DFT results

With PBE+D3(BJ), we obtain for the neutral point defect Cu$_{\mathrm{i}}$ in triclinic ordered Sb$_2$S$_{0.5}$Se$_{0.5}$Te$_2$ (space group P1, no. 1) (30 atoms per supercell) a maximum host-atom displacement of 0.343 Å.

With DFT (PBE), we obtain for the neutral point defect Hf$_{\mathrm{i}}$ in t-hafnium oxide (24 atoms per supercell) a maximum host-atom displacement of 0.207 Å.

With r2SCAN meta-GGA, we obtain for a neutral O vacancy in HfZrO4 (space group I41/a) (24-atom cell) a maximum host-atom displacement of 0.235 Å.

With DFT (PBE), we obtain for the neutral point defect V$_{\mathrm{B}}$ in tetragonal Ta$_3$B$_2$ (space group P4/mbm, no. 127) (30 atoms per supercell) a maximum host-atom displacement of 0.105 Å.

With DFT (PBEsol), we obtain for the neutral point defect V$_{\mathrm{O}}$ (next to 2 Ti) in monoclinic Ca$_2$Ti$_2$MnO$_8$ (space group C2/m, no. 12) (26 atoms per supercell) a maximum host-atom displacement of 0.578 Å.

With DFT (PBE), we obtain for a neutral H interstitial in Hf3TiO8 (space group I-42m) (24-atom cell) a maximum host-atom displacement of 0.424 Å.

Calculations on a neutral Zr interstitial in ZrO2 (space group P42/nmc) (24-atom cell) with DFT (PBEsol) yield a maximum host-atom displacement of 0.206 Å.

With DFT (PBEsol), we obtain for the neutral point defect V$_{\mathrm{N}}$ (next to 1 Si) in rhombohedral zinc silicon nitride (ZnSiN$_2$) (space group R3m, no. 160) (28 atoms per supercell) a maximum host-atom displacement of 0.278 Å.

Calculations on the neutral point defect V$_{\mathrm{O}}$ (6-fold site) in orthorhombic potassium niobate (KNbO$_3$) (space group Amm2, no. 38) (30 atoms per supercell) with DFT (PBE) yield a maximum host-atom displacement of 0.372 Å.

Calculations on the neutral point defect F$_{\mathrm{i}}$ in trigonal PtSSe (space group P3m1, no. 156) (24 atoms per supercell) with PBE+D3(BJ) yield a maximum host-atom displacement of 0.126 Å.

Calculations on the neutral point defect N$_{\mathrm{i}}$ in hcp palladium (36 atoms per supercell) with DFT (PBEsol) yield a maximum host-atom displacement of 0.068 Å.

With r2SCAN meta-GGA, we obtain for the neutral point defect H$_{\mathrm{i}}$ in tetragonal CaPbMo$_2$O$_8$ (space group I-4, no. 82) (24 atoms per supercell) a maximum host-atom displacement of 0.540 Å.